compound & space group & system & method & remark & result & measured \\
\hline
wurtzite AlN & P63mc & Na on Al's site, charge 0, spin 1, about Cs symmetry, nucleus: N with 3 Al at 1.82 to 1.84 Å and 1 Na at 2.20 Å, 3.55 Å from the atom with the most spin & DD-PBE0 on HSE06 geometries & - & isotropic ¹⁴N hfcc 1.46 MHz; ¹⁴N anisotropic hyperfine constant b (A∥ = a + 2b) 1.63 MHz; e²Qq/h (¹⁴N) -0.35 MHz; ∫(ρ↑ − ρ↓) dV over the atom's Voronoi cell 0.067 electrons & - \\
amorphous In-Ga-Zn oxide (In:Ga:Zn = 2:1:3) & - & O atom (bonded to 2 In and 2 Zn at 1.97 to 2.26 Å), defect-free, quenched sample 5 & HSE06 on r2SCAN geometries & such values missed their lab check; a learned potential made the glass & ¹⁷O quadrupole coupling C_Q (eQV_zz/h) 2.30 MHz & - \\
tetragonal (P42/nmc) HfO2 with Sr on 6.25% of the cation sites and Ta on 12.5% of the cation sites & - & stress-free, one quasi-random Hf26Ta4Sr2O64 cell & r2SCAN+rVV10 & the tetragonal cell is distorted, and is tetragonal only on average & effective coordination number of Ta 6.1; average bond length lav of Ta 2.013 Å; effective coordination number of Hf 6.8; average bond length lav of Hf 2.139 Å; effective coordination number of Sr 7.8; average bond length lav of Sr 2.440 Å & - \\
gaseous ClF4 & - & name: chlorine tetrafluoride & binary-encounter-Bethe (BEB) theory on G0W0 levels//ωB97X-D3(BJ) & not checked against measurements & electron energy at the ionization cross section maximum 112 eV & - \\
fluorinated m-ZrO2(-111) with 18.0 F/nm² & - & ligand transfer F* + Zn(C2H5)2 → C2H5* + ZnF(C2H5), which hands C2H5 to a top Zr atom (originally bonded to 5 F and 3 O), periodic surface cell, 1.33 nm² in area & RPBE//r2SCAN+rVV10 & r2SCAN+rVV10 missed its lab check on barriers; the starting site has a lower form; the surface is metastable, as it has a lower form & activation barrier relative to the adsorbed state 1.24 eV; ETS relative to the separated reactants 1.77 eV; Ea,rev (from the adsorbed products) 0.22 eV; overall barrier including desorption (largest rise from any state to a later one) 1.77 eV & - \\
4H-CSi & - & C antisite on the Si site neighboring a Mg dopant on a Si site, 4H polytype, charge +1, Cs symmetry, local vibrational mode: the highest of 4, mainly a stretch of C-C & DFT-r2SCAN & the ground state's spin is unsure & mode frequency (harmonic) 1221 cm-1; harmonic frequency with ¹³C substituted for ¹²C at the defect C atom 1196 cm-1; harmonic vibrational frequency with carbon-13 substituted for carbon-12 at a neighboring site 1.43 Å from the defect's carbon atom 1201 cm-1 & - \\
In-Ga-Zn oxide (amorphous, 1:1:2 metal atomic ratio) & - & Ga atom (neighbours O at 1.87, 1.91 and 1.91 Å; nearest metal Zn at 2.89 Å; 3.44 Å from the defect) with the most spin in its sphere at an O vacancy holding one H (charge 0; as H on metal; the missing O was bonded to 2 Ga and 1 Zn; nearest metals Ga at 1.5 Å, Zn at 2.0 Å, In at 3.0 Å, Zn at 3.2 Å and Zn at 3.3 Å) & LAK on r2SCAN geometries & not checked against measurements; a learned potential made the glass; the isotropic part lacks core polarization; this form is never the stable one in HSE06 & isotropic hyperfine parameter for ⁶⁹Ga 3501 MHz; gallium-69 principal hyperfine value of least magnitude 3422 MHz; intermediate-magnitude ⁶⁹Ga A-tensor principal component 3422 MHz; principal ⁶⁹Ga HFCC (largest in magnitude) 3658 MHz & - \\
CC(O)CHCO/Rh(100) & - & - & rev-vdW-DF2 & this method missed its lab check & ΔE_form with CH4, H2O and H2 gases as the energy reference 4.94 eV & - \\
dissociation of adsorbed SiH3SiHSiH3 into adsorbed SiH3SiH and SiH3 on the Si-terminated Mo5Si3(110) surface & - & - & rev-vdW-DF2 & this method missed its lab check & forward barrier Ea,fwd, referenced to the adsorbed reactant 0.35 eV & - \\
gaseous GaH(OH) & - & name: hydrido(hydroxo)gallium & binary-encounter-Bethe (BEB) theory on G0W0 levels//ωB97X-D3(BJ) & not checked against measurements & Maxwellian EII rate coefficient at kT_e = 2 eV 2.5e-16 m³/s; Maxwellian EII rate coefficient at kT_e = 3 eV 1.6e-15 m³/s; Maxwellian EII rate coefficient at kT_e = 5 eV 9e-15 m³/s; Maxwellian EII rate coefficient at kT_e = 10 eV 4.2e-14 m³/s & - \\
SiH3Cl adsorbed on Si-terminated CoSi2(111) precovered with 2.7 Me-amd per nm² & - & 1.49 nm² cell, Me-amd: N,N'-dimethylacetamidinate & r2SCAN+rVV10//rev-vdW-DF2 & the same calculation in rev-vdW-DF2 missed its lab check on clean surfaces; the layer has a lower arrangement that the search missed & adsorbate binding energy (negative = attractive) -0.59 eV & - \\
glassy La2Si2O7 & - & reaction La-O + CH3OH → La-OCH3 + H-O of one molecule with one La-O bond, one 2.64-Å bond chosen as typical, the La under attack bonded to 8 O, the departing O to 1 Si and 3 La at 94°, 98° and 113° to that bond, molecule next to it, not yet reacted & r2SCAN+rVV10 & a learned potential made the glass; other bonds change too & Bader charge on La at the site of attack 2.23 e; Bader charge q(O) of the leaving atom -1.56 e; q_Bader(O of the molecule) -1.26 e; QTAIM charge of the transferred H atom 0.64 e & - \\
beta-Ga2O3 & C2/m & Be on Ga's site next to Li on Ga's site, in its lowest form at each charge & DFT-r2SCAN & the supercell may bias an open shell's anisotropy; not checked against measurements & biaxial strain coefficient of the formation energy, (001) plane, tensile strain positive, charge state q = 0 -154 meV/%; ∂E_form/∂ε for [100] uniaxial loading with free lateral relaxation, tensile strain positive, charge 0 -140 meV/% & - \\
monoclinic HfO2 & - & La dopant on a Hf site neighboring a Ta dopant on a Hf site, charge +1, spin 1/2, about C1 symmetry, nucleus: O with 2 Hf at 2.04 to 2.09 Å, 1 O at 2.09 Å and 1 La at 2.35 Å, with the most spin & DFT-HSE06 & - & smallest-magnitude principal value of the ¹⁷O hyperfine tensor 20.3 MHz; principal component of A(¹⁷O) with the second-largest magnitude 21.7 MHz; largest-magnitude principal value of the ¹⁷O hyperfine tensor -215 MHz; core contribution to the ¹⁷O Fermi contact term 67.7 MHz & - \\
α-cristobalite SiO2 (101) with silanol number αOH = 4.9 nm⁻² (single silanols) & - & surface O atom (bonded to Si, and to Ga of the adsorbate; accepting an H bond from O; 0.1 Å below the adsorbate-free surface's top heavy atom) beside reacted Ga(NEt2)3 (turned into C12H31GaN3 (with H from the slab, on O)), coverage 0.61 × 10¹⁴ cm⁻² & r2SCAN on r2SCAN+rVV10 geometries & other products may be lower & ground-state QTAIM charge of O -1.51 e; Bader charge of O with the core hole (hole charge included) -0.85 e & - \\
fluorinated m-ZrO2(-111) with 18.0 F/nm² & - & reaction Zr* + 4 F* + 4 Si(CH3)3(OCH3)(g) → Zr vacancy + Zr(OCH3)4(g) + 4 SiF(CH3)3(g) at a top Zr atom (originally bonded to 6 F; already out on the surface, 6.4 Å from its lattice site), with surface reconstruction, 1.33 nm² surface cell & r2SCAN+rVV10 & this method missed its lab check on which materials etch; the surface has many rebuilt forms, and lower ones may exist; the surface is metastable, as it has a lower form & overall energy of reaction per atom etched 2.28 eV & - \\
gaseous Mg(NHMe)(NEtMe) & - & name: (ethylmethylamido)(methylamido)magnesium & G0W0@ωB97X-D3(BJ)//ωB97X-D3(BJ) & not checked against measurements & binding energy of occupied level 14 counted down from the HOMO, degenerate levels counted once 21.2 eV; binding energy of occupied level 15 counted down from the HOMO, degenerate levels counted once 24.0 eV; binding energy of occupied level 16 counted down from the HOMO, degenerate levels counted once 25.8 eV; binding energy of occupied level 17 counted down from the HOMO, degenerate levels counted once 26.7 eV & - \\
zinc-blende GaP & F-43m & Ge on P's site, net spin 1 μB at charge 0 and 0 μB at charge -1 & DFT-r2SCAN & depends on the cell's size; this method missed its lab check & ε(0/-) − Ev 0.15 eV; Ec − ε(0/-) 1.70 eV & GaP (F-43m): defect level above the valence band = 0.265 eV (for Ge, acceptor) \\
reactant complex of the gas-phase reaction Mo((CH3)3CN)2(N(CH3)2)2 + SiH3OH → Mo((CH3)3CNH)((CH3)3CN)(N(CH3)2)2(OSiH3) & - & singlet; second reactant: a molecular model of a lone silanol, in its smallest model; surface modeled: silica & PW6B95-D3(BJ)//ωB97X-D3(BJ) & not checked against measurements & H(298 K) − ΣH(free reactants, 298 K) -33.3 kJ/mol & - \\
H interstitial in amorphous In-Al-O (In:Al = 2:1) & - & 12 sites able to capture electrons sampled, EF − E_CBM = 0 & DFT-HSE06 & a learned potential made the glass; not checked against measurements & share of sites most stable in charge state +1 100 % & - \\
low-density amorphous SiO2 with a single La interstitial & - & charge state +1, averaged over cells & HSE06 on r2SCAN geometries & not checked against measurements; the glass is a bond-switching model; a lower path may be missing; charge or spin leaves the guest in some cells & barrier to diffuse 10 Å from its lowest-energy site 2.88 eV & - \\
H-covered Ge(110) & - & reaction GaCH3(g) + H* → GaH(CH3)* (insertion in a surface bond) at a surface Ge atom, 1.36 nm² cell & r2SCAN+rVV10 & not checked against measurements & activation barrier relative to the adsorbed state 0.38 eV; TS energy vs. separated reactants -0.01 eV; reverse barrier 1.57 eV; overall reaction barrier, maximum energy rise from any state to a subsequent state 0.38 eV & - \\
a 5-atom Sn cluster on Ru(0001), with a full layer of H in fcc hollows & - & lowest form found, unreacted with the surface & DFT-PBEsol & the same calculation in r2SCAN+rVV10 missed its lab check & ΔE of fission into supported clusters of size 3 and 2 -0.13 eV & - \\
NW & Pm-3m, no. 221 & Rh impurity, chemical-potential range limited by precipitation of the pure elements or by vacancies forming spontaneously, without other compounds as competing phases & optB86b-vdW on r2SCAN geometries & not checked against measurements & activation energy for interstitial diffusion at equilibrium under W-rich conditions, referenced to the most stable site 4.96 eV; activation energy for interstitial diffusion at equilibrium under N-rich conditions, referenced to the most stable site 6.05 eV & - \\
pristine Cu(111) & - & surface Cu atom (bonded to 9 Cu, and to Cl of the adsorbate; level with the adsorbate-free surface's top heavy atom; one of 3 alike) beside the adsorbed product of the step TaCl5 → TaCl4* + Cl*, coverage 1.14 × 10¹⁴ cm⁻² & RPBE ΔSCF on r2SCAN+rVV10 geometries & its lab check passed, but had no case like this; the product may have lower forms & BE(Cu 2p3/2) relative to the Fermi edge with single-line experimental calibration 932.61 eV; Cu 2p3/2 BE shift from the substrate signal -0.20 eV & - \\
zinc-blende InAs & F-43m & Bi on As's site, neutral, 1e20 defects/cm³ & HSE06 (partly with r2SCAN force constants) + T-matrix and Boltzmann transport & the same calculation in r2SCAN missed its lab check & 300 K lattice thermal conductivity with phonon MFPs boundary-limited to 20 nm 2.87 W/m-K; 300 K lattice thermal conductivity with phonon MFPs boundary-limited to 100 nm 5.57 W/m-K; 300 K lattice thermal conductivity with phonon MFPs boundary-limited to 1000 nm 9.83 W/m-K & - \\
bixbyite In2O3 & Ia-3 & Mg on In's site next to a vacancy of In, in its lowest form at each charge & DFT-r2SCAN & the pair may not be bound; the supercell may bias an open shell's anisotropy; not checked against measurements & minimum principal component of the elastic dipole tensor, charge state -3, Fermi level at the valence band maximum (positive for expansion) 1.3 eV; intermediate principal value of the force dipole tensor (elastic dipole, positive for dilation of the crystal) in the -3 charge state, EF at the valence band top 2.5 eV; P_max(q = -3, EF = E_VBM), largest eigenvalue of the elastic dipole tensor (positive = expansion) 7.5 eV & - \\
TaF* → Ta* + F* on Si-terminated TaSi2(10-12) with 2.6 SiCl/nm² precoverage & - & slab area 1.53 × 10⁻¹⁴ cm² per cell & r2SCAN+rVV10//rev-vdW-DF2 & this method puts whole depositions too far uphill & ΔrE for separately adsorbed species 1.50 eV & - \\
second transition state in the aqueous cleavage of the Si-N bond of Si(SiH3)2(NH2)-NHSiH3 (a cluster model of silicon-rich nitride) by OH⁻ & - & 3 further explicit waters, etchant at 1 mol/L, associative path; at this point: H transfer & ωB97M-V/SMD//B3LYP-D4 & - & WBI of the Si–N bond to the leaving group 0.75; IAO atomic charge at the Si centre 1.15 e; IAO charge on the leaving N -1.16 e & - \\
cubic BAs & F-43m & interstitial Mo, neutral, 1e20 defects/cm³ & PBEsol (partly with r2SCAN force constants) + T-matrix and Boltzmann transport & the same calculation in r2SCAN missed its lab check; from a small supercell, whose images affect the defect strongly; the force constants are rough & 300 K lattice thermal conductivity with phonon MFPs boundary-limited to 20 nm 13.4 W/m-K; 300 K lattice thermal conductivity with phonon MFPs boundary-limited to 100 nm 26.1 W/m-K; 300 K lattice thermal conductivity with phonon MFPs boundary-limited to 1000 nm 42.3 W/m-K & - \\
In-Ga-Zn oxide (amorphous, 3:1:1 metal atomic ratio) & - & O atom (bonded to 1 In, 1 Ga and 1 Zn; 2.41 Å from the defect) at an O vacancy with one H 2.2 Å away (charge -1; as H on metal; the missing O was bonded to 4 In; the metals nearest to the vacant site are In at 1.8 Å, In at 2.0 Å, In at 2.4 Å, In at 2.6 Å and In at 3.7 Å) & DFT-r2SCAN & not checked against measurements; a learned potential made the glass; it may ionize in a larger cell; metals trap two of the electrons, and in HSE06 such forms are almost never as stable as charge +1; without the cell's charged background, about 0.2 eV higher per unit of positive charge; with the core hole its sign may differ & initial-state O 1s binding energy relative to the average for oxygen in the defect-free film -0.31 eV; initial-state O 1s core-level binding energy shift relative to the same atom in the defect-free structure -0.05 eV & - \\
Bi/Li-substituted SrZrO3 in the perovskite structure (1 Sr-site Bi and 1 Sr-site Li per 8 f.u.) & - & lowest in energy of the configurations tested, no applied stress, space group Pm & r2SCAN+rVV10 & not checked against measurements; another form of the cell is lower in this method & mean distance between strontium and its coordinating neighbours 2.639 Å; d_min of Sr bonds 2.456 Å; effective coordination number of Sr 7.6; maximum atomic displacement of Sr relative to its ideal position 0.27 Å; mean distance between lithium and its coordinating neighbours 2.129 Å; d_min of Li bonds 2.071 Å & - \\